At the ωB97M-V without VV10//ωB97X-D3(BJ) level, gaseous SiF3(SMe) (name: trifluoro(methanethiolato)silane) shows a μ of 2.47 D.
According to ωB97M-V without VV10//ωB97X-D3(BJ), gaseous ZrCp(OH)3 (name: (cyclopentadienyl)trihydroxozirconium) has a μ of 2.49 D.
At the ωB97X-D3(BJ) level, gaseous NbI4 shows a dipole moment μ of 0.01 D.
According to ωB97M-V without VV10//ωB97X-D3(BJ), gaseous Sn(OEt) (name: ethoxotin) has a μ of 1.16 D.
According to ωB97X-D3(BJ), gaseous MoO2 has a dipole moment μ of 4.92 D.
According to PBE0-D3(BJ), gaseous GaH2(nPr) has an electric dipole moment of 0.91 D, a HOMO energy level of -7.48 eV, a calculated frontier orbital energy gap of 6.13 eV, a ZPVE of 278.5 kJ/mol, a standard entropy S° at 298 K of 345 J/(mol K) and a calculated harmonic wavenumber of the strongest IR absorption band of 1956 cm⁻¹.
According to ωB97M-V without VV10//ωB97X-D3(BJ), gaseous Sn(OtBu)2 (name: bis(tert-butoxo)tin) has a μ of 2.04 D.
At the scalar-relativistic r2SCAN level, an isolated pair of neutral Ar and Mo atoms (lowest electronic state found, positive if the Mo end is positive) shows a dipole moment at a separation of 3.25 Å of -0.82 D and a dipole moment at a separation of 3.5 Å of -0.51 D.
According to PBE0-D3(BJ), gaseous P(CH3)3 has a dipole moment μ of 1.29 D, a HOMO energy level of -6.33 eV, a calculated HOMO-LUMO gap (E_LUMO − E_HOMO) of 6.17 eV, a zero-point vibrational energy of 295.4 kJ/mol and a standard entropy S° at 298 K of 315 J/(mol K).
According to ωB97M-V without VV10//ωB97X-D3(BJ), gaseous SiFCl2Br (name: bromodichlorofluorosilane) has a μ of 0.62 D and a mean static electronic polarisability of 10.5 Å³.
According to scalar-relativistic r2SCAN, the O–Tl pair (neutral atoms, isolated) (lowest electronic state found, positive if the Tl end is positive) has a dipole moment at a separation of 0.5 Å of 3.25 D, a dipole moment at a separation of 0.6 Å of 2.86 D, a dipole moment at a separation of 0.7 Å of 2.86 D, a dipole moment at a separation of 0.8 Å of -1.36 D, a dipole moment at a separation of 0.9 Å of -1.21 D and a dipole moment at a separation of 1 Å of -0.85 D.
At the PBE0-D3(BJ) level, gaseous SiHF3 shows a dipole moment μ of 1.34 D, a HOMO energy level of -11.26 eV, a calculated HOMO-LUMO gap (E_LUMO − E_HOMO) of 11.25 eV, a zero-point vibrational energy of 47.0 kJ/mol and a standard entropy S° at 298 K of 278 J/(mol K).
At the ωB97M-V without VV10//ωB97X-D3(BJ) level, gaseous B(iPr)Cl2 (name: dichloro(isopropyl)borane) shows a μ of 1.47 D.
According to ωB97M-V without VV10//ωB97X-D3(BJ), gaseous WOCl4(C2H4) (name: tetrachloro(ethylene)oxotungsten) has a μ of 2.25 D.
According to ωB97M-V without VV10//ωB97X-D3(BJ), gaseous OsI (name: osmium monoiodide) has a μ of 2.95 D.
According to ωB97M-V without VV10//ωB97X-D3(BJ), gaseous AlH3(NCMe) (name: (acetonitrile)trihydridoaluminium) has a μ of 8.46 D.
At the ωB97M-V without VV10//ωB97X-D3(BJ) level, gaseous Zn(SMe) (name: (methanethiolato)zinc) shows a μ of 1.69 D.
At the ωB97X-D3(BJ) level, gaseous Mo(SiH3)(CO)2(NO) shows a dipole moment μ of 2.17 D.
According to ωB97X-D3(BJ), gaseous InClF2 has a dipole moment μ of 1.14 D.
According to rev-vdW-DF2, gaseous AlC8H20N, the monomer of Al2(NEt2)2(tBu)2H2 (from the crystal with space group P21/c, 2 formula units per primitive cell, hypothetical packing copied from the Ga analogue) has a dipole moment μ of 1.05 D.
At the scalar-relativistic r2SCAN level, an isolated pair of neutral Fe and Os atoms (lowest electronic state found, positive if the Os end is positive) shows a dipole moment at a separation of 0.7 Å of -0.49 D, a dipole moment at a separation of 0.8 Å of -0.48 D, a dipole moment at a separation of 0.9 Å of -0.46 D, a dipole moment at a separation of 1 Å of -0.36 D, a dipole moment at a separation of 1.1 Å of -0.30 D and a dipole moment at a separation of 1.2 Å of -0.23 D.
According to scalar-relativistic r2SCAN, the Cl–Cd pair (neutral atoms, isolated) (lowest electronic state found, positive if the Cd end is positive) has a dipole moment at a separation of 2.2 Å of 2.65 D.
According to scalar-relativistic r2SCAN, the Ar–Rb pair (neutral atoms, isolated) (lowest electronic state found, positive if the Rb end is positive) has a dipole moment at a separation of 1.1 Å of 0.47 D, a dipole moment at a separation of 1.2 Å of 0.58 D, a dipole moment at a separation of 1.3 Å of -0.35 D, a dipole moment at a separation of 1.4 Å of -0.44 D, a dipole moment at a separation of 1.5 Å of -0.31 D and a dipole moment at a separation of 1.6 Å of -0.02 D.
At the PBE0-D3(BJ) level, gaseous (CH3)3CNH2 shows a dipole moment μ of 1.19 D, a HOMO energy level of -6.87 eV, a calculated HOMO-LUMO gap (E_LUMO − E_HOMO) of 6.62 eV, a zero-point vibrational energy of 390.1 kJ/mol and a standard entropy S° at 298 K of 324 J/(mol K).